When ordered Ge₀.₅Si₀.₅O₂ [P2₁/c] (+2.25% [001] uniaxial strain) is calculated with rigid-ion Morse (force field), the energy relative to the unstrained cell is 4.795 meV/atom and the uniaxial stress, positive in tension is 7.664 GPa.
We ran PET-MAD-S 1.6 (machine-learned potential) on zinc blende GaSb (+1.5% axial strain along [110] at fixed cross-section) and found that its energy relative to the unstrained cell is 1.774 meV/atom and its uniaxial stress, positive in tension is 1.322 GPa.
When cadmium magnesium zinc telluride (CdMg₂ZnTe₄) [P-42m] (+2% axial strain along [100] at fixed cross-section) is calculated with PBEsol, the energy relative to the unstrained cell is 1.917 meV/atom and the uniaxial stress, positive in tension is 1.029 GPa.
When intermetallic YPt₂Ga₂ [I4/mmm] (-3% equibiaxial strain in (110)) is calculated with PET-OMAD-S (machine-learned potential), the energy relative to the unstrained cell is 16.77 meV/atom and the mean in-plane stress, positive in tension is -2.959 GPa.
When ordered Cd₀.₂₅Hg₀.₇₅Te [P-4m2] (+1.5% shear, axes [100] and [001]) is calculated with PBEsol, the energy relative to the unstrained cell is 0.373 meV/atom and the shear stress is 0.261 GPa.
We ran SevenNet-l3i5+D3(BJ) (machine-learned potential) on cesium thallium bismuth bromide (Cs₂TlBiBr₆) [Fm-3m] ((001) in-plane biaxial strain of -2.25%, no out-of-plane cell relaxation) and found that its energy relative to the unstrained cell is 6.555 meV/atom and its mean in-plane stress, positive in tension is -1.211 GPa.
When SnGe2 [P-6m2] (+2% biaxial strain in the (0001) plane) is calculated with PET-MAD-S 1.6+D3(BJ) (machine-learned potential), the energy relative to the unstrained cell is 7.639 meV/atom and the mean in-plane stress, positive in tension is 2.237 GPa.
When calcium mercury antimonide (Ca₂HgSb) [Fm-3m] (+1% equibiaxial strain in (111)) is calculated with LDA (remark: doubtful), the energy relative to the unstrained cell is 1.514 meV/atom.